First-principles data

Q: What does HSE give for Ge6SSeTe4 (P3m1)?
A: The computed maximum bandgap in the neighbourhood of the Fermi energy is 0.618 eV and the computed HOMO-LUMO gap is 0.618 eV.

Q: What does LDA give for the point defect Sb_Cd (site 1 of 4) in Cd4Zn2S5Se (P3m1) (1 in 12) (remark: doubtful: the moment doesn't fit the electron count, so bands are partly filled on this k-mesh)?
A: The computed maximum bandgap in the neighbourhood of the Fermi energy is 0.923 eV and the computed HOMO-LUMO gap is 0.000 eV.

Task: estimate the HSEsol result for the point defect H_O (3-fold site) in M-type LuTaO4 (12.5% H).
Answer: computed maximum bandgap in the neighbourhood of the Fermi energy 3.547 eV, computed HOMO-LUMO gap 1.641 eV, net magnetic moment of the simulation cell (spin only) 1 μB and largest on-site spin moment 0.647 μB

Task: estimate the r²SCAN+rVV10 result for the point defect Ga_Ge (site 2 of 2) in ordered Sn0.125Ge0.25Si0.625 (Pmm2) (1 in 8).
Answer: computed maximum bandgap in the neighbourhood of the Fermi energy 0.344 eV and computed HOMO-LUMO gap 0.000 eV